Computed values

With DFT (PBEsol), we obtain for the band of the bend of OH bonded to two Hf (the 3rd highest in wavenumber of 3 such; 2 modes per cell) at the reacting site before the step O-H* + SiMe3(NMe2) → O-SiMe3* + HNMe2 on hydroxylated (001) face of monoclinic-phase HfO2 with bridge-bonded OH at an areal density of 7.6 nm⁻² (cell area 1.1 nm²) (remark: not checked against measurements; less sure, as it couples to atoms that were held; rough, from few k-points) an IR intensity per cell summed over both in-plane directions of 240 km/mol.
With rev-vdW-DF2, we obtain for CHCHCHCCCO* dissociation into CHCHCHCC* and CO* on Ru(10-11) (remark: this method missed its lab check) an energy barrier for the surface reaction from the adsorbed initial state of 0.37 eV.